crystal & space group & case & functional & distance from the La atom to its nearest neighbour, Se (charge +1) [Å] & displacement of the La atom from the lattice site (charge +1) [Å] \\
\hline
MgZn₇Se₈ & F4̄3m & La on the Zn site, ordered alloy, Wyckoff position 4b, coordinated by 4 Se at an average distance of 2.47 Å & r2SCAN & 2.82 & 0.70 \\